Simulation summary

MACE-MPA-0 (machine-learned potential) gives Sr2SnTiO6 [No. 123] an elastic constant C44 of 87.14 GPa.